[DFT (PBE)] Ga2AlSb3 (space group I-4m2): Debye temperature (elastic) = 258.7 K